Cu substituting for Al at the Σ7 (321)[-111] symmetric tilt grain boundary in CsCl-type RuAl, 1.0 solute atoms per nm² | LAK + Landauer transport (remark: the same calculation in r2SCAN missed its lab check on pure metals' clean boundaries; may not be converged) | specific resistance added to the clean boundary's: -0.060 fΩ m² | specific resistance: 1.12 fΩ m² | mean electron reflection probability: 60.5 % | Landauer conductance per area: 0.5388 ×10¹⁵ S/m²
monoclinic HfO2 [P21/c], Sn on Hf's site next to interstitial Cu, charge 0, spin 1/2, about C1 symmetry, nucleus: O with 3 Hf at 2.12 to 2.26 Å and 1 Sn at 2.21 Å, 2.21 Å from the atom with the most spin | PBEsol on HSE06 geometries (remark: this charge is never the stable one) | isotropic ¹⁷O hyperfine coupling a: -51.8 MHz | axial ¹⁷O hyperfine coupling b (A∥ = a + 2b): -6.38 MHz | quadrupole coupling eQVzz/h of ¹⁷O: -2.02 MHz | net spin on the atom (in its Voronoi cell): 0.054 electrons